compound & symmetry & observed & functional & result \\
\hline
Li$_{5}$AuI$_{6}$ & #156 & - & HSE06 hybrid DFT & theoretical least direct gap 2.39 eV \\
KMnBO$_{3}$ & #198 & - & r²SCAN+U & theoretical least direct gap 2.78 eV \\
K2IBr & Fm-3m & - & HSE06 hybrid DFT & theoretical least direct gap 5.19 eV \\
Cu$_{2}$Mg$_{3}$O$_{4}$Cl$_{2}$ & #139 & - & r2SCAN meta-GGA & theoretical least direct gap 1.32 eV \\
AgMnF3 & R-3 & - & r²SCAN+U & theoretical least direct gap 1.34 eV \\
cubic Ag$_{2}$O & #224 & band gap = 1.4 eV & HSE06 hybrid DFT & theoretical least direct gap 1.14 eV \\
Fe$_{3}$VO$_{6}$ & #33 & - & HSE06 hybrid DFT & theoretical least direct gap 1.96 eV; density 4.93 g/cm³ \\
Rb$_{2}$Ti$_{3}$F$_{14}$ & #174 & - & r²SCAN+U & theoretical least direct gap 5.08 eV \\